Calculated properties

We ran r2SCAN+rVV10 on Ni substituting for Ti at the coincidence interface of C54 TiSi2(001) with two sheets of graphene (substituting on the most compressed Ti site, one solute atom per 0.59 nm², matched at 1:4 surface cells, rotated by 0.1°, graphene strained by -2.8% and -3.4%, with a the shortest axis and c the longest) (remark: not checked against measurements; an idealized interface, with no sites tried inside the graphene) and found that its E_seg relative to a substitutional site in bulk TiSi2 (negative if bound) is -0.11 eV.
When Ti-site Ni at the coherently matched interface of TiSi2(001) (C54 structure) with SiO2(0001) (α-quartz, O termination) (Ti site at 1.8 Å from the interface plane, coverage one atom per 0.59 nm², 1:1 matching of surface cells, rotation 0.1°, SiO2 strain -2.9% and -3.4%, lattice setting a ≤ b ≤ c) is calculated with DFT (r2SCAN) (remark: not checked against measurements; an idealized interface, with no sites tried inside the SiO2), the E_seg relative to a substitutional site in bulk TiSi2 (negative if bound) is -1.19 eV.
When ruthenium substituted on a Si site at the CSL interface between C54-type TiSi2(001) and bcc Ta(110) (one solute atom every 1.18 nm², tantalum strained 1.6% and 0.2% to fit a 6:15 ratio of surface cells at 10.7° rotation, in the setting with a shortest and c longest) is calculated with RPBE (remark: not checked against measurements; an idealized interface, with no sites tried inside the Ta), the E_seg,min (from a substitutional site in bulk TiSi2, negative if bound) is -2.25 eV.